Computed values

| formula | space group | system | theory | result |
|---|---|---|---|---|
| Al2Ga3AsSb4 | Imm2 | +1.5% uniaxial strain along [010] | r²SCAN-L | energy relative to the unstrained cell 2.363 meV/atom; uniaxial stress, positive in tension 1.272 GPa |
| NaICl2 | C2/c | +2% biaxial strain in the (001) plane | MACE-MPA-0 (machine-learned potential) | energy relative to the unstrained cell 1.224 meV/atom; mean in-plane stress, positive in tension 0.296 GPa |
| VAg2PO6 | C2/m | +2% biaxial strain in the (010) plane | r²SCAN | energy relative to the unstrained cell 3.789 meV/atom; mean in-plane stress, positive in tension 2.365 GPa |
| ilmenite-type MgGeO3 | R-3 | +1.5% biaxial strain in the (10-10) plane | r²SCAN | energy relative to the unstrained cell 4.775 meV/atom; mean in-plane stress, positive in tension 5.147 GPa |